rev-vdW-DF2 gives ScBr2I [C2/m] (-1.2% biaxial strain in the (001) plane) an effective mass of electrons of 1.11 m_0.

HSE06 hybrid DFT gives C10H8Br2F2N2Pd [P-1] (at 0.5 GPa) (remark: doubtful) an effective mass of electrons of 1.70 m_0.

AM05 predicts that YSc3In2N6 [Amm2] has an effective mass of electrons of 0.38 m_0.

r2SCAN+rVV10 predicts that ScHSSe [Cmc21] has an effective mass of electrons of 1.15 m_0.

SCAN predicts that InAl4PAs4 [R3m] has an effective mass of electrons of 0.34 m_0.

r2SCAN+D3(BJ)-ATM predicts that C10H6As4Se4 [Fmmm] has an effective mass of electrons of 0.41 m_0.

r2SCAN meta-GGA predicts that SnPtS4 [P2/c] has an effective mass of electrons of 0.46 m_0.

TASK gives NaRhSe2 [R-3m] an effective mass of electrons of 0.38 m_0.

DFT (PBEsol) gives MoSbF6 [P3] (remark: not the ground state) an effective mass of electrons of 1.07 m_0.

HSE06+D3(BJ) gives C10H10F2CdN6O2 [P-1] (remark: doubtful) an effective mass of electrons of 3.04 m_0.

r2SCAN meta-GGA gives Cu2ZnSiS2Se2 [P1] an effective mass of electrons of 0.19 m_0.

r2SCAN meta-GGA predicts that La2Zr2O7 [Fd-3m] (-1% biaxial strain in the (001) plane) has an effective mass of electrons of 1.07 m_0.

MGGAC gives C20H17N3O3 [P1] (remark: doubtful) an effective mass of electrons of 4.99 m_0.

DFT-LDA gives MgPb4S3Se2 [R3m] an effective mass of electrons of 0.85 m_0.

HSE06+D3(BJ) predicts that C4Se6 [P21/c] (remark: doubtful) has an effective mass of electrons of 1.44 m_0.

SCAN gives Al2Ga2Sb3As [P3m1] (remark: doubtful: the gap is so narrow that the bands may be inverted) an effective mass of electrons of 0.09 m_0.

HSE06 hybrid DFT gives KGaGeO4 [I-4] an effective mass of electrons of 0.43 m_0.

HSE06 hybrid DFT gives lithium niobate-type MgTiO3 (+2.25% uniaxial strain along [1-100], other dimensions held) (remark: doubtful) an effective mass of electrons of 1.80 m_0.

HSE06 hybrid DFT gives SrCu2O2 [I41/amd] (+2.25% uniaxial strain along [110], other dimensions held) an effective mass of electrons of 0.38 m_0.

vdW-DF-C09 predicts that Bi3SbV4O16 [P2] (+1.6% biaxial strain in the (100) plane) has an effective mass of electrons of 1.43 m_0.

DFT (PBEsol) predicts that C16H4F6P2Se2 [P-1] has an effective mass of electrons of 3.81 m_0.

DFT (PBEsol) predicts that WO3 [P-421m] (+1.5% shear strain between [110] and [001]) has an effective mass of electrons of 0.33 m_0. Measurements on unstrained WO3 (P21/c) find an electron mass of 0.9 m_e (298 K, approximate value).

DFT-LDA gives Cd3PbS3Se [Amm2] an effective mass of electrons of 0.19 m_0.

r2SCAN meta-GGA gives Al2TaNbO8 [Pnc2] (at 12 GPa) (remark: doubtful) an effective mass of electrons of 1.17 m_0.

rVV10 gives C10H7N3 [P-1] (+2.4% biaxial strain in the (010) plane, other dimensions held) (remark: doubtful: the cell isn't fully relaxed) an effective mass of electrons of 5.44 m_0.

vdW-DF predicts that CdSnSeTe [P63mc] has an effective mass of electrons of 0.15 m_0.

HLE17 predicts that CO2 [Pbcn] (at 1 GPa) has an effective mass of electrons of 0.99 m_0.

r2SCAN+D3(BJ) predicts that CaSbTe3 [R-3] has an effective mass of electrons of 0.50 m_0.

r2SCAN+rVV10 gives Mg2Ge3ZnO6 [Pm] an effective mass of electrons of 0.54 m_0.

HSE06 hybrid DFT predicts that CaGa2Se2Te2 [Cccm] (+3.6% biaxial strain in the (001) plane) has an effective mass of electrons of 0.36 m_0.

r2SCAN+D3(BJ) gives AuScBrI3 [P1] an effective mass of electrons of 0.46 m_0.

r2SCAN meta-GGA predicts that andalusite (Al2SiO5) (+3.6% shear strain between [100] and [001]) (remark: doubtful: the differences between the cells may be largely numerical noise or rounding) has an effective mass of electrons of 0.46 m_0.